compound	case	theory	remark	result
bare W(110)	reaction MoCl5 → MoCl4* + Cl* at a full inhibitor layer of pyrrole (bound by pyrrole → C4H4N* + ½ H2; 4.7 per nm²), less one molecule per cell,, 1.48 nm² cell, gas at 10 Pa	transition-state theory on r²SCAN+rVV10	not checked against measurements; from a constrained structure, not a true saddle; the product can fall back, so it assumes a further step that takes 1 s; with estimated vibrations	log10 of the site-normalized net reaction rate in s⁻¹ at 250 °C, with competing channels neglected 4.1; log10 of the site-normalized net reaction rate in s⁻¹ at 400 °C, with competing channels neglected 3.8; log10 of the site-normalized net reaction rate in s⁻¹ at 550 °C, with competing channels neglected 0.9
amorphous Al$_2$O$_3$ with 7.2 OH/nm²	reaction O-H* + butanal → O-(butanal·H)*, at a gas pressure of 10 Pa, in a 1.11 nm² simulation cell	transition-state theory on ωB97M-V//r²SCAN+rVV10	r2SCAN+rVV10 missed its lab check on sticking probabilities; includes a surface proton's move; one patch of a glass that a learned potential made; other bonds change too; the product can fall back, so it assumes a further step that takes 1 s; the slab has a lower form; with estimated vibrations	log10 of the site-normalized net reaction rate in s⁻¹ at 150 °C, with competing channels neglected -13.0; log10 of the site-normalized net reaction rate in s⁻¹ at 250 °C, with competing channels neglected -13.3; log10 of the site-normalized net reaction rate in s⁻¹ at 350 °C, with competing channels neglected -13.5; log10 of the site-normalized net reaction rate in s⁻¹ at 450 °C, with competing channels neglected -13.7
bare Cu(111)	reaction RuCp2 → C10H9Ru* + H* (by C-H scission; RuCp2 = bis(cyclopentadienyl)ruthenium) at a full inhibitor layer of ethanol (bound by EtOH → C2H5O* + ½ H2; 4.7 per nm²), less one molecule per cell,, 1.48 nm² cell, gas at 10 Pa	transition-state theory on rev-vdW-DF2//r²SCAN+rVV10	not checked against measurements; an unconfirmed saddle; assumes that the H is carried off; the inhibitors move aside, over an unknown barrier; with estimated vibrations	log10 of the site-normalized net reaction rate in s⁻¹ at 150 °C, with competing channels neglected -13.7; log10 of the site-normalized net reaction rate in s⁻¹ at 250 °C, with competing channels neglected -11.0; log10 of the site-normalized net reaction rate in s⁻¹ at 350 °C, with competing channels neglected -9.2
amorphous SiO$_2$ with 4.1 OH/nm²	reaction O-H* + Mo(PhEt)2 → O-Mo(PhEt)(PhEt·H)* (Mo(PhEt)2 = bis(ethylbenzene)molybdenum) at a full inhibitor layer of (dimethylamino)trimethylsilane (bound by SiMe3(NMe2) + H* → SiC3H9* + C2H7N; 2.8 per nm²), at a gas pressure of 10 Pa, in a 1.45 nm² simulation cell	transition-state theory on rev-vdW-DF2//r²SCAN+rVV10	not checked against measurements; a spectator ligand has slipped on or left its metal; an unconfirmed saddle; one patch of a glass that a learned potential made; the product can fall back, so it assumes a further step that takes 1 s; the slab has a lower form; with estimated vibrations	log10 of the site-normalized net reaction rate in s⁻¹ at 150 °C, with competing channels neglected -48.9; log10 of the site-normalized net reaction rate in s⁻¹ at 250 °C, with competing channels neglected -42.6; log10 of the site-normalized net reaction rate in s⁻¹ at 350 °C, with competing channels neglected -38.3
bare Ru(0001)	reaction [C5H14NSi]* + Ta(NMe2)5 → NMe2* + [C5H14NSi]Ta(NMe2)4* (Ta(NMe2)5 = pentakis(dimethylamido)tantalum) at a full inhibitor layer of (dimethylamino)trimethylsilane (bound by SiMe3(NMe2) → SiC5H14N* + ½ H2; 1.9 per nm²), less one molecule per cell,, 1.57 nm² cell, gas at 10 Pa	transition-state theory on rev-vdW-DF2//r²SCAN+rVV10	not checked against measurements; from a constrained structure, not a true saddle; the final products' energy is unknown; with estimated vibrations	log10 of the site-normalized net reaction rate in s⁻¹ at 150 °C, with competing channels neglected -34.2; log10 of the site-normalized net reaction rate in s⁻¹ at 250 °C, with competing channels neglected -28.9; log10 of the site-normalized net reaction rate in s⁻¹ at 350 °C, with competing channels neglected -25.4
clean TiN(100)	reaction [C5H4N]* + RuCp2 → C5H5* + [C5H4N]Ru(C5H5)* (RuCp2 = bis(cyclopentadienyl)ruthenium) at a full inhibitor layer of pyridine (bound by pyridine → C5H4N* + ½ H2; 4.5 per nm²), at a gas pressure of 10 Pa, in a 1.78 nm² simulation cell	transition-state theory on r²SCAN+rVV10	not checked against measurements; from a constrained structure, not a true saddle; the final products' energy is unknown; with estimated vibrations	log10 of the site-normalized net reaction rate in s⁻¹ at 150 °C, with competing channels neglected -66.0; log10 of the site-normalized net reaction rate in s⁻¹ at 250 °C, with competing channels neglected -53.3; log10 of the site-normalized net reaction rate in s⁻¹ at 350 °C, with competing channels neglected -44.7
native copper oxide modeled as Cu$_2$O(100) with 5.6 bridging OH nm⁻²	reaction [C2H3O2]* + MoCl5 → Cl* + [C2H3O2]MoCl4* at a full inhibitor layer of acetic acid (bound by AcOH + OH* → C2H3O2* + H2O; 5.6 per nm²), less one molecule per cell,, at a gas pressure of 10 Pa, in a 1.43 nm² simulation cell	transition-state theory on r²SCAN+rVV10	not checked against measurements; from a constrained structure, not a true saddle; in the adsorbed product the ligand only bridges to the surface; the constraint may raise the top; the product can fall back, so it assumes a further step that takes 1 s; with estimated vibrations	log10 of the site-normalized net reaction rate in s⁻¹ at 250 °C, with competing channels neglected -0.2; log10 of the site-normalized net reaction rate in s⁻¹ at 400 °C, with competing channels neglected -0.3; log10 of the site-normalized net reaction rate in s⁻¹ at 550 °C, with competing channels neglected -2.3
bare molybdenum(110)	reaction RuCpEt(CO)2 → Ru(C5H5)(CO)2* + Et* (RuCpEt(CO)2 = dicarbonyl(cyclopentadienyl)(ethyl)ruthenium), at a gas pressure of 10 Pa, in a 1.12 nm² simulation cell	transition-state theory on rev-vdW-DF2//r²SCAN+rVV10	this method missed its lab check on sticking probabilities; with estimated vibrations	log10 of the site-normalized net reaction rate in s⁻¹ at 150 °C, with competing channels neglected 4.2; log10 of the site-normalized net reaction rate in s⁻¹ at 250 °C, with competing channels neglected 4.2; log10 of the site-normalized net reaction rate in s⁻¹ at 350 °C, with competing channels neglected 4.1; log10 of the site-normalized net reaction rate in s⁻¹ at 450 °C, with competing channels neglected 4.1
amorphous Si3N4 with 4.3 NH2 and 4.3 NH per nm²	reaction [C2H3O2]* + HfCl4 → Cl* + [C2H3O2]HfCl3 at a full inhibitor layer of acetic acid (bound by AcOH + NH2* → C2H3O2* + NH3; 4.3 per nm²), less one molecule per cell,, 1.16 nm² cell, gas at 10 Pa	transition-state theory on HSE06-D3(BJ)//r²SCAN+rVV10	not checked against measurements; its edge-sharing tetrahedra may be unusually reactive; one patch of a glass that a learned potential made; the slab has a lower form; with estimated vibrations	log10 of the site-normalized net reaction rate in s⁻¹ at 150 °C, with competing channels neglected -16.0; log10 of the site-normalized net reaction rate in s⁻¹ at 250 °C, with competing channels neglected -10.4; log10 of the site-normalized net reaction rate in s⁻¹ at 350 °C, with competing channels neglected -6.6
amorphous HfO2 with 6.7 OH per nm²	reaction O-H* + Hf(MeCp)2Me(OMe) → O-Hf(MeCp)2Me* + MeOH (Hf(MeCp)2Me(OMe) = methoxo(methyl)bis(methylcyclopentadienyl)hafnium) at a full inhibitor layer of aniline (bound by aniline + OH* → C6H6N* + H2O; 4.2 per nm²), 1.19 nm² cell, gas at 10 Pa	transition-state theory on ωB97M-V//r²SCAN+rVV10	not checked against measurements; a surface atom is drawn up, over an unknown barrier; from a constrained structure, not a true saddle; one patch of a glass that a learned potential made; the final products' energy is unknown; with estimated vibrations	log10 of the site-normalized net reaction rate in s⁻¹ at 150 °C, with competing channels neglected -41.1; log10 of the site-normalized net reaction rate in s⁻¹ at 250 °C, with competing channels neglected -34.0; log10 of the site-normalized net reaction rate in s⁻¹ at 350 °C, with competing channels neglected -29.2